First-principles data

Na2AgIn3S6 (C2/m) | PW91 (remark: doubtful: it includes the strain energy of another functional's geometry) | alloy formation enthalpy from the R-3m parent compounds NaInS<sub>2</sub> and AgInS<sub>2</sub>: -4.223 meV/atom